Calculated properties

According to PBEsol, the (100) surface of TiVO4 in Cmmm (6.4 Å film) has a work function Φ of 5.49 eV. According to r2SCAN+rVV10, CaPb3I8 in P-3m1 has an E_f of -1.29 eV/atom.